Computed values

| Crystal | System | Theory | Remark | Defect-induced increase in the s-electron population of the atom's sphere |
|---|---|---|---|---|
| a-InGaZnO4 model prepared by cooling at 270 K/ps | In atom (with a share of the trapped electrons; neighbours O at 2.17, 2.24, 2.26, 2.26 and 2.49 Å; nearest metal In at 2.95 Å; 4.81 Å from the defect) at an O vacancy holding one H (charge -1; as H on metal; the missing O was bonded to 2 In and 1 Ga; nearest metals Ga at 1.6 Å, In at 2.1 Å, In at 2.7 Å, Ga at 3.5 Å and Ga at 3.6 Å) | DFT (r2SCAN) | a learned potential made the glass; it may ionize in a larger cell; metals trap two of the electrons, and in HSE06 such forms are almost never as stable as charge +1 | 0.07 |
| amorphous mixed oxide of indium, gallium and zinc in the atomic proportions 3:1:1 | In atom (with a share of the trapped electrons; neighbours O at 2.11, 2.24, 2.27 and 2.31 Å; nearest metal In at 2.85 Å; 1.9 Å from the defect) at an O vacancy (charge 0; the missing O was bonded to 4 In; nearest metals In at 1.9 Å, In at 2.0 Å, In at 2.6 Å, In at 2.6 Å and In at 3.6 Å) | DFT (r2SCAN) | a learned potential made the glass | 0.13 |
| amorphous In-Ga-Zn oxide (In:Ga:Zn = 1:1:4) | Ga atom (with a share of the trapped electrons; neighbours O at 1.84, 1.92 and 1.95 Å; nearest metal Zn at 2.35 Å; 2.82 Å from the defect) at interstitial H (charge -1; as a hydroxyl; nearest metals Zn at 2.3 Å, In at 2.6 Å, Ga at 2.7 Å, In at 2.8 Å and Ga at 2.8 Å) | DFT (r2SCAN) | a learned potential made the glass; it may ionize in a larger cell; metals trap two of the electrons, and in HSE06 such forms are almost never as stable as charge +1 | 0.15 |